| crystal | symmetry | method | highest Γ-point phonon frequency of the simulation cell [cm^-1] |
|---|---|---|---|
| SrMg2PAs | Cm, #8 | PBEsol | 328.1 |
| Cs6OTeS | P3m1, #156 | PBEsol | 231.0 |